DFT results

Crystal & Space group & Method & Bulk modulus [GPa] \\
\hline
Zn8PdPt & P4/m, tetragonal & MACE-MPA-0 (machine-learned potential) & 100 \\
Mg2VI6 & P-31m, trigonal & rVV10 & 21 \\